Computed values

Task: estimate the PET-OMAD-S (machine-learned potential) result for tetragonal Pb2ZrTiO6 (P4mm, no. 99) (biaxial ε∥ = +1%, (001) plane).
Answer: strain energy 1.480 meV per atom and average in-plane stress (σxx + σyy)/2 (tensile > 0) 1.795 GPa

Q: What does Tersoff (force field) give for trigonal ordered Ge0.625Si0.375 (P3m1, no. 156) (-0.8% strain applied along the [1-100] axis)?
A: The strain energy is 0.627 meV per atom and the uniaxial stress (+ tensile, − compressive) is -1.157 GPa.

Task: estimate the PBE result for rhombohedral ordered Ge0.9Si0.1 (R3m, no. 160) (biaxial ε∥ = +1.5%, (10-10) plane).
Answer: strain energy 4.209 meV per atom and average in-plane stress (σxx + σyy)/2 (tensile > 0) 1.984 GPa

Q: What does PBEsol give for Ru4GeSi3 (R3) (+0.5% biaxial strain in the (0001) plane)?
A: The strain energy is 0.898 meV per atom and the average in-plane stress (σxx + σyy)/2 (tensile > 0) is 2.168 GPa.

Task: estimate the r2SCAN+rVV10 result for rhombohedral ordered Ge2.5Si0.5N4 (R-3m, no. 166) ((0001) plane strained biaxially by +3%, remaining dimensions unchanged) (remark: doubtful: it includes the strain energy of another functional's geometry).
Answer: strain energy 31.43 meV per atom

Task: estimate the PBEsol result for β-Ga2O3 (uniaxial strain ∥ [100]: +4.5%, transverse dimensions constant).
Answer: strain energy 13.33 meV per atom and uniaxial stress (+ tensile, − compressive) 8.985 GPa

Task: estimate the PET-OMAD-S (machine-learned potential) result for cubic Si7C (P-43m, no. 215) (+3% strain applied along the [001] axis).
Answer: strain energy 5.793 meV per atom and uniaxial stress (+ tensile, − compressive) 3.702 GPa

Q: What does MACE-MPA-0 (machine-learned potential) give for tetragonal V2H (I41/amd, no. 141) (biaxial ε∥ = -2%, (001) plane)?
A: The strain energy is 6.688 meV per atom and the average in-plane stress (σxx + σyy)/2 (tensile > 0) is -5.417 GPa.

Q: What does MACE-MPA-0 (machine-learned potential) give for brookite TiO2 (biaxial ε∥ = +1.2%, (001) plane)?
A: The strain energy is 2.990 meV per atom and the average in-plane stress (σxx + σyy)/2 (tensile > 0) is 3.551 GPa.

Q: What does PET-MAD-S 1.6 (machine-learned potential) give for trigonal GaAlAsSb (P3m1, no. 156) (uniaxial strain ∥ [1-100]: +3.6%, transverse dimensions constant)?
A: The strain energy is 10.24 meV per atom and the uniaxial stress (+ tensile, − compressive) is 3.403 GPa.

Task: estimate the SevenNet-0 (machine-learned potential) result for tetragonal BaSrHf2O6 (P4/mmm, no. 123) (+2% strain applied along the [010] axis).
Answer: strain energy 4.189 meV per atom and uniaxial stress (+ tensile, − compressive) 4.627 GPa

Task: estimate the rigid-ion Morse (force field) result for rhombohedral Ca2MgZn3O6 (R3, no. 146) (biaxial ε∥ = -1%, (0001) plane).
Answer: strain energy 0.932 meV per atom and average in-plane stress (σxx + σyy)/2 (tensile > 0) -1.114 GPa

Q: What does PBEsol give for Li2RhAl (F-43m) (+3.6% uniaxial strain along [110], other dimensions held) (remark: doubtful)?
A: The strain energy is 8.285 meV per atom.

Q: What does MACE-MPA-0+D3(BJ) (machine-learned potential) give for BaTiO2S (Pmm2) (-1.6% biaxial strain in the (010) plane)?
A: The strain energy is 5.243 meV per atom and the average in-plane stress (σxx + σyy)/2 (tensile > 0) is -3.121 GPa.

Task: estimate the PBEsol result for orthorhombic FeSe2 (-1.2% strain applied along the [010] axis) (remark: doubtful).
Answer: strain energy 2.404 meV per atom and uniaxial stress (+ tensile, − compressive) -3.910 GPa

Q: What does PET-OMat-S+D3(BJ) (machine-learned potential) give for orthorhombic ordered Mg0.25Zn0.75O (Pmm2, no. 25) (uniaxial strain ∥ [100]: +1.6%, transverse dimensions constant)?
A: The strain energy is 1.988 meV per atom and the uniaxial stress (+ tensile, − compressive) is 3.261 GPa.

Q: What does rigid-ion Morse (force field) give for monoclinic ordered Ge0.75Si0.25O2 (P2/m, no. 10) (biaxial ε∥ = +1.6%, (010) plane)?
A: The strain energy is 6.624 meV per atom and the average in-plane stress (σxx + σyy)/2 (tensile > 0) is 6.953 GPa.

Task: estimate the PET-OMat-S (machine-learned potential) result for tetragonal YSc2AlN4 (I4/mmm, no. 139) (uniaxial strain ∥ [100]: +3%, transverse dimensions constant).
Answer: strain energy 9.381 meV per atom and uniaxial stress (+ tensile, − compressive) 7.997 GPa

Q: What does CHGNet 0.3.0 (machine-learned potential) give for rhombohedral La2ZnTiO6 (R-3, no. 148) (biaxial ε∥ = -2%, (0001) plane)?
A: The strain energy is 8.001 meV per atom and the average in-plane stress (σxx + σyy)/2 (tensile > 0) is -5.185 GPa.

Q: What does Stillinger-Weber (force field) give for monoclinic HgZn5Se6 (Pm, no. 6) (biaxial ε∥ = +2%, (001) plane)?
A: The strain energy is 7.160 meV per atom and the average in-plane stress (σxx + σyy)/2 (tensile > 0) is 2.426 GPa.

Task: estimate the PBE result for rhombohedral ordered In0.5Al0.5Sb (R3m, no. 160) (+4.5% [1-100]/[0001] shear strain).
Answer: strain energy 4.279 meV per atom and shear stress 0.907 GPa

Q: What does SevenNet-0 (machine-learned potential) give for rhombohedral FeNiTi2O6 (R3, no. 146) (biaxial ε∥ = +1%, (0001) plane)?
A: The strain energy is 1.636 meV per atom and the average in-plane stress (σxx + σyy)/2 (tensile > 0) is 2.484 GPa.

Task: estimate the PET-OMat-S (machine-learned potential) result for tetragonal TiTa3Co8 (P-4m2, no. 115) ((001) plane strained biaxially by -3%, remaining dimensions unchanged).
Answer: strain energy 37.33 meV per atom and average in-plane stress (σxx + σyy)/2 (tensile > 0) -17.34 GPa

Q: What does MACE-MPA-0 (machine-learned potential) give for cubic Nb6PtAu (Pm-3, no. 200) (biaxial ε∥ = -0.8%, (001) plane)?
A: The strain energy is 2.493 meV per atom and the average in-plane stress (σxx + σyy)/2 (tensile > 0) is -2.884 GPa.

Q: What does GFN1-xTB (tight binding) give for SiGe (P3m1) (+1.6% biaxial strain in the (0001) plane, other dimensions held)?
A: The strain energy is 6.504 meV per atom and the average in-plane stress (σxx + σyy)/2 (tensile > 0) is 2.693 GPa.

Q: What does MACE-MPA-0 (machine-learned potential) give for orthorhombic GeSi2N4 (Imma, no. 74) (biaxial ε∥ = -0.8%, (001) plane)?
A: The strain energy is 2.131 meV per atom and the average in-plane stress (σxx + σyy)/2 (tensile > 0) is -4.773 GPa.

Q: What does PBEsol give for rhombohedral ordered Hg0.5Zn0.5Te (R3m, no. 160) (biaxial ε∥ = -1%, (11-20) plane)?
A: The strain energy is 1.577 meV per atom and the average in-plane stress (σxx + σyy)/2 (tensile > 0) is -0.784 GPa.

Task: estimate the PBE result for tetragonal Mg2CdZnO4 (P4/mmm, no. 123) (uniaxial strain ∥ [110]: +2%, transverse dimensions constant).
Answer: strain energy 3.146 meV per atom and uniaxial stress (+ tensile, − compressive) 4.770 GPa

Task: estimate the PET-OMat-S (machine-learned potential) result for TaNbN2 (P-6) (-2.4% biaxial strain in the (0001) plane).
Answer: strain energy 27.09 meV per atom and average in-plane stress (σxx + σyy)/2 (tensile > 0) -15.99 GPa

Q: What does PET-OMAD-S (machine-learned potential) give for orthorhombic Ge2SnSe2Te (Imm2, no. 44) (+1.5% [001]/[100] shear strain)?
A: The strain energy is 0.895 meV per atom and the shear stress is 0.740 GPa.

Task: estimate the PET-OMat-S+D3(BJ) (machine-learned potential) result for hexagonal ordered InSe0.5S0.5 (P-6m2, no. 187) (biaxial ε∥ = +0.75%, (0001) plane).
Answer: strain energy 0.836 meV per atom and average in-plane stress (σxx + σyy)/2 (tensile > 0) 0.619 GPa

Q: What does PET-MAD-S 1.6 (machine-learned potential) give for rhombohedral ordered Sn0.25Ge0.75 (R3m, no. 160) (biaxial ε∥ = +1%, (11-20) plane)?
A: The strain energy is 1.794 meV per atom and the average in-plane stress (σxx + σyy)/2 (tensile > 0) is 1.059 GPa.